Computed values

r2SCAN meta-GGA gives Na4Mg2Zn2SbAs3 (Fmm2) (remark: doubtful: the cell and its end members may not have kept one structure) a mixing enthalpy with respect to P-4m2 Na2MgZnAs2 and P-4m2 Na2MgZnSb2 of 10.10 meV atom⁻¹. AM05 predicts that Na2MgZnSbAs (Pmm2) (remark: doubtful: the cell and its end members may not have kept one structure) has a mixing enthalpy with respect to P-4m2 Na2MgZnAs2 and P-4m2 Na2MgZnSb2 of 11.52 meV atom⁻¹.